crystal & space group & case & method & phonon frequency at which cumulative κ$_{lat}$ reaches 50% of the total [cm⁻¹] & phonon frequency at which cumulative κ$_{lat}$ reaches 90% of the total [cm⁻¹] \\
\hline
Li$_{4}$Be$_{3}$(PO$_{4}$)$_{3}$Cl sodalite & - & at T = 300 K & r²SCAN & 61 & 165 \\
tetragonal Mg$_{6}$CdZnO$_{8}$ & P4/mmm & at T = 600 K & r²SCAN & 75 & 318 \\
orthorhombic Ti$_{3}$O$_{3}$N$_{2}$ & Cmc2$_{1}$ & at T = 300 K & r²SCAN & 75 & 253 \\
monoclinic SrHg$_{2}$O$_{2}$Cl$_{2}$ & P2$_{1}$/c & at T = 600 K & r²SCAN & 26 & 90 \\